Simulation summary

We ran hybrid DFT (HSE06) on InCdSbSe (space group R3m, no. 160) and found that its computed band gap is 0.4 eV.

When RuMgO<sub>4</sub> (space group Pnc2, no. 30) ((001)-plane biaxial strain: -0.8%) is calculated with SCAN, the computed band gap is 0.0 eV.

When CrWTa<sub>4</sub> (space group P4/mmm, no. 123) is calculated with HSE12, the computed band gap is 0.0 eV.

When ZrHfCTe (space group P-6m2, no. 187) is calculated with hybrid DFT (HSE06), the computed band gap is 0.0 eV.

When Ag3SiF7 (space group Cm) (+4.5% biaxial strain in the (100) plane, other dimensions held) is calculated with hybrid DFT (HSE06), the computed band gap is 3.1 eV.

We ran hybrid DFT (HSE06) on SnZn<sub>3</sub>Se<sub>4</sub> (space group I-42m, no. 121) and found that its computed band gap is 1.2 eV.

We ran r²SCAN+D4 on AlInAsSb (space group Pmm2, no. 25) and found that its computed band gap is 0.7 eV.

When W<sub>3</sub>Ta<sub>2</sub>C<sub>2</sub>N<sub>3</sub> (space group P3m1, no. 156) is calculated with vdW-DF3-opt2, the computed band gap is 0.0 eV.